initially bare Si(100), with buckled dimers (p(2×2)), after adding 10.2 Cl per nm², one impact of a neutral 25 eV Kr atom, incident along the normal, on a line that passes 1.55 Å from Cl 0.7 Å below the top and 1.81 Å from Cl 1.9 Å below the top, slab at 0 K, depths below the host's highest atom, negative above it by r2SCAN molecular dynamics (remark: one trajectory, not a mean) → instantaneous separation r between the projectile and its nearest neighbour at 1.3 fs 3.83 Å, instantaneous separation r between the projectile and its nearest neighbour at 9.8 fs 3.25 Å, instantaneous separation r between the projectile and its nearest neighbour at 18.4 fs 2.70 Å, instantaneous separation r between the projectile and its nearest neighbour at 27.2 fs 2.27 Å, instantaneous separation r between the projectile and its nearest neighbour at 34.7 fs 2.12 Å, instantaneous separation r between the projectile and its nearest neighbour at 36.7 fs 2.13 Å
amorphous SiO2 with 4.1 Si-CH3 per nm², one impact of a neutral 5 eV H atom, incident along the normal, aimed at a point 0.1 Å from the highest Si atom, on a line that passes 1.28 Å from H 1.7 Å above the top and 1.40 Å from C 0.8 Å above the top, slab at 0 K, depths below the host's highest atom, negative above it by r2SCAN molecular dynamics (remark: one trajectory, not a mean; a learned potential made the glass) → instantaneous separation r between the projectile and its nearest neighbour at 13.6 fs 1.17 Å, instantaneous separation r between the projectile and its nearest neighbour at 14.1 fs 1.20 Å, instantaneous separation r between the projectile and its nearest neighbour at 16.9 fs 1.68 Å, instantaneous separation r between the projectile and its nearest neighbour at 19.2 fs 2.12 Å, instantaneous separation r between the projectile and its nearest neighbour at 21.4 fs 2.65 Å
Ge(100)-(2×1) with Cl-saturated dimers (1 Cl on each dimer Ge), one impact of a neutral 25 eV Ar atom, at normal incidence onto a 0 K slab, aimed 0.1 Å from the highest Ge, flight line 0.70 Å from Cl (2.0 Å above the top) and 0.10 Å from Ge (at the top), depth below the top host atom, heights above it negative by r2SCAN molecular dynamics (remark: one trajectory, not a mean) → instantaneous separation r between the projectile and its nearest neighbour at 41.6 fs 2.71 Å, instantaneous separation r between the projectile and its nearest neighbour at 57 fs 2.24 Å, instantaneous separation r between the projectile and its nearest neighbour at 92.3 fs 2.81 Å, instantaneous separation r between the projectile and its nearest neighbour at 128.6 fs 3.28 Å, instantaneous separation r between the projectile and its nearest neighbour at 209.6 fs 3.20 Å, instantaneous separation r between the projectile and its nearest neighbour at 251.6 fs 3.75 Å